Q: What does r²SCAN+rVV10 give for cubic perovskite RbCaH₃?
A: The density is 2.36 g/cm³, the energy above competing phases is 13 meV/atom and the cohesive energy is 2.53 eV/atom.

Task: estimate the r²SCAN, at 0 K, by one route result for SbF₃ (space group Ama2).
Answer: spontaneous polarisation 35.4 μC/cm²

Q: What does r²SCAN+rVV10 give for Ag₂ZnCl₆ (space group C2)?
A: The net moment is 0.00 μB/atom.

Q: What does DFT (r2SCAN) give for Pa₂NiSi₃ (space group P-6m2)?
A: The energy of formation is -0.68 eV/atom.

Task: estimate the HSE06 with spin-orbit coupling result for SrCaPb (space group Pnma).
Answer: computed band gap 0.41 eV

Task: estimate the PBEsol, fully quasi-harmonic result for LiAg₇ (space group Fm-3m).
Answer: mean linear thermal expansion at 300 K in the full quasi-harmonic approximation by PBEsol 20.7 10⁻⁶/K

Q: What does DFT (r2SCAN) give for Y₃Ni₄In₁₃ (space group Pm-3n)?
A: The volume is 21.4 Å³/atom.

Task: estimate the hybrid DFT (HSE06) result for LiYCl₄ (space group P4/nbm).
Answer: computed least direct gap 5.60 eV

Q: What does DFT (r2SCAN) give for K₂Pb₂Se₃ (space group R3)?
A: The volume is 32.8 Å³/atom.

Q: What does DFT-PBEsol give for MgAl₂Si₂ (space group P-3m1)?
A: The resistivity at 300 K of a square wire 8 nm wide is 82.1 μΩ cm.

Q: What does a learned potential, Reuss's bound at 300 K, on a structure that the potential relaxed and DFT didn't give for Ca₅Ge₃ (space group I4/mcm)?
A: The Reuss bulk modulus at 300 K by a learned potential is 39.3 GPa.

Task: estimate the DFT (r2SCAN) result for SmScO3 (space group Pnma).
Answer: static permittivity 23.8
In experiments on it, the static permittivity is 18 (perovskite, single crystal).

Q: What does r²SCAN+rVV10 give for SrCuSeF (space group P4/nmm)?
A: The change of the mean refractive index with pressure is 2.09 10⁻³ per GPa, the largest stress-optic coefficient is 20.3 per TPa, the largest acousto-optic figure of merit for longitudinal sound is 4.34 10⁻¹⁵ s³/kg and the largest Brillouin figure n⁷p²/ρv is 256.6 10⁻⁹ m² s/kg.

Q: What does a calculation of masses (PBEsol's bands fitted to HSE06's, with spin-orbit coupling) give for MgAl₂Te₄ (space group R-3m) (carriers: electrons)?
A: The electron mass in HSE06, in the lightest direction is 0.28 mₑ, the electron mass in HSE06, in the heaviest direction is 0.54 mₑ, the density-of-states mass of the electrons in HSE06 is 1.40 mₑ, the assured density-of-states mass of the electrons in HSE06 is 0.30 mₑ, the complexity factor of the electrons in HSE06 is 8.5 and the assured complexity factor of the electrons in HSE06 is 1.3.

Q: What does r²SCAN+rVV10 give for AgNb₂O₄Br₃ (space group Cmm2)?
A: The net moment is 0.00 μB/atom.

Task: estimate the r²SCAN+rVV10 result for BaCuBr₃ (space group Ama2).
Answer: energy of formation -1.61 eV/atom